{"formula": "dissociation step *Rh(C2H5)Cl2 → *RhCl2 + *C2H5 on the (111) facet of Rh", "xc": "rev-vdW-DF2", "d(Rh–C) at the transition state for the bond being cleaved [angstrom]": 2.46, "abs(ν_imag) at the TS, rigid slab [1/cm]": 95, "total net Bader charge of the adsorbed species in the TS geometry [e]": -0.55, "zero-point vibrational energy correction to the forward reaction barrier [eV]": -0.04}